First-principles data

rVV10 run on LaFClI [R3m], -0.75% biaxial strain in the (0001) plane (remark: without LO-TO splitting) finished: maximum zone-center phonon frequency (no LO-TO splitting) = 311 cm^-1
DFT-PBEsol run on tetragonal Fe2RuCd3 [#123] (remark: without LO-TO splitting) finished: maximum zone-center phonon frequency (no LO-TO splitting) = 221 cm^-1
DFT (r2SCAN) run on hexagonal LaCuSb [#187], lattice parameters set to LaPtSb values (remark: without LO-TO splitting) finished: maximum zone-center phonon frequency (no LO-TO splitting) = 173 cm^-1
DFT (r2SCAN) run on cubic IrCo7 [#225] (remark: without LO-TO splitting) finished: maximum zone-center phonon frequency (no LO-TO splitting) = 277 cm^-1
DFT-PBEsol run on Ga2Al3As2Sb3 [R3m], at 1.5 GPa (remark: without LO-TO splitting) finished: maximum zone-center phonon frequency (no LO-TO splitting) = 346 cm^-1
DFT (r2SCAN) run on orthorhombic CsRbLi2I4 [#44], (100) biaxial strain, ε = +2% (remark: without LO-TO splitting) finished: maximum zone-center phonon frequency (no LO-TO splitting) = 315 cm^-1
DFT (r2SCAN) run on tetragonal V8Rh [#139], +2.4% uniaxial strain parallel to [001] (remark: without LO-TO splitting) finished: maximum zone-center phonon frequency (no LO-TO splitting) = 326 cm^-1
DFT-PBEsol run on orthorhombic Pb3Ge3Si2 [#25] (remark: without LO-TO splitting) finished: maximum zone-center phonon frequency (no LO-TO splitting) = 336 cm^-1
rVV10 run on orthorhombic Cu2SiO3 [#36], +1.6% equibiaxial strain in (100), other strain components zero (remark: without LO-TO splitting) finished: maximum zone-center phonon frequency (no LO-TO splitting) = 1052 cm^-1
SevenNet-l3i5 (machine-learned potential) run on cubic Y2Ni6B [#225] (remark: without LO-TO splitting) finished: maximum zone-center phonon frequency (no LO-TO splitting) = 461 cm^-1
DFT (r2SCAN) run on trigonal AgTlGeF6 [#149] (remark: without LO-TO splitting) finished: maximum zone-center phonon frequency (no LO-TO splitting) = 599 cm^-1
hybrid DFT (HSE06) run on cubic Pd3In [#221], -1% uniaxial strain parallel to [001] (remark: without LO-TO splitting) finished: maximum zone-center phonon frequency (no LO-TO splitting) = 195 cm^-1
rVV10 run on trigonal HfSnS2Te2 [#156], +3% uniaxial strain parallel to [11-20] (remark: without LO-TO splitting) finished: maximum zone-center phonon frequency (no LO-TO splitting) = 270 cm^-1
hybrid DFT (HSE06) run on tetragonal CaNiSn3 [#107] (remark: without LO-TO splitting) finished: maximum zone-center phonon frequency (no LO-TO splitting) = 231 cm^-1
rVV10 run on trigonal TiAs2O6F2 [#147] (remark: without LO-TO splitting) finished: maximum zone-center phonon frequency (no LO-TO splitting) = 884 cm^-1
SevenNet-l3i5 (machine-learned potential) run on tetragonal Ca2ZrTiN4 [#99] (remark: without LO-TO splitting) finished: maximum zone-center phonon frequency (no LO-TO splitting) = 815 cm^-1